Simulation summary

potassium copper platinum oxide (K2CuPt2O6) in No. 12 | r2SCAN meta-GGA | m_e* (DOS) 20 m₀ | effective density of states at the conduction band edge at room temperature 2.2e+21 cm⁻³ | energy separation to the next conduction band of the same spin 0.55 eV | hole eff. mass 45 m₀ | hole DOS effective mass 21 m₀ | N_V (300 K) 2.5e+21 cm⁻³